DD-PBE0 run on cubic IrLiPbZr (F4̄3m, no. 216), lattice parameters set to LiZrIrSn values finished: calculated band-gap energy = 1.83 eV
r2SCAN-L run on monoclinic AlGaO₈V₂ (Cm, no. 8) finished: calculated band-gap energy = 2.26 eV